Computed values

monoclinic ZrO2 in P21/c, magnesium-carbon pair (Mg_{Zr}–C_{O}), charge 0, spin 1, on the O site with 3 Zr at a mean 2.09 Å, about C1 symmetry, nucleus: Zr with 6 O at 2.11 to 2.20 Å and 1 C at 2.36 Å, 2.36 Å from the atom with the most spin by HSE06 (remark: the isotropic part is numerically unsure by about 3 MHz; the isotropic part lacks core polarization) => ⁹¹Zr principal hyperfine coupling constant of smallest magnitude -26.0 MHz, intermediate-magnitude principal value of the ⁹¹Zr hyperfine tensor -28.1 MHz, largest-magnitude principal value of the ⁹¹Zr hyperfine tensor -43.3 MHz